Simulation summary

1. KNaMg2Sn4O10F2 (space group C2/m): DFT (PBEsol) compression modulus 39 GPa
2. monoclinic CuAgSiSe3 (space group P21, no. 4): B3LYP compression modulus 48 GPa
3. FrRbAg2Te2 (space group P-3m1): AM05 compression modulus 24 GPa
4. monoclinic Ag2HgGeTe2Se2 (space group C2, no. 5): MACE-MPA-0 (machine-learned potential) compression modulus 35 GPa